Computed values

Calculations on C<sub>26</sub>H<sub>26</sub>S<sub>2</sub> in P-1 with r2SCAN+D3(BJ) (remark: doubtful) yield a m<sub>e</sub>* of 3.34 m₀.

With MS-B86bl, we obtain for Al<sub>3</sub>CrHg<sub>2</sub>O<sub>8</sub> in R-3m a m<sub>e</sub>* of 0.24 m₀.

Calculations on SrPbPBr in R3m (uniaxial [1-100] strain of +1.5%, laterally clamped) with rev-vdW-DF2 yield a m<sub>e</sub>* of 0.28 m₀.

With r²SCAN, we obtain for AgSr<sub>2</sub>O<sub>2</sub>I in R-3m a m<sub>e</sub>* of 0.60 m₀.

Calculations on CdPb<sub>3</sub>SSe<sub>3</sub> in Imm2 (uniaxial strain ε = +1% along [100]) with HSE yield a m<sub>e</sub>* of 0.18 m₀.

With rev-vdW-DF2, we obtain for AuH<sub>4</sub>WNTe<sub>4</sub> in I-4 (remark: doubtful: two programs disagree under rev-vdW-DF2) a m<sub>e</sub>* of 1.06 m₀.

With rVV10, we obtain for Ge<sub>2</sub>H<sub>6</sub>O<sub>2</sub>Se in Cmcm a m<sub>e</sub>* of 0.49 m₀.

Calculations on Rb<sub>3</sub>SbO<sub>4</sub> in Imm2 (at the lattice parameters of Cs<sub>3</sub>SbO<sub>4</sub>) with GGA-PBEsol yield a m<sub>e</sub>* of 0.46 m₀.

With r2SCAN+rVV10, we obtain for Al<sub>3</sub>PSeS<sub>2</sub> in Cm a m<sub>e</sub>* of 0.43 m₀.

With BEEF-vdW, we obtain for YF<sub>3</sub> in P6<sub>3</sub>/mmc (remark: doubtful) a m<sub>e</sub>* of 2.86 m₀.

Calculations on Th<sub>4</sub>N<sub>2</sub>Sb<sub>2</sub>SO in C222 with v2-sregTM yield a m<sub>e</sub>* of 0.30 m₀.

With r2SCAN+D3(BJ), we obtain for AlYCl<sub>6</sub> in C2 a m<sub>e</sub>* of 1.24 m₀.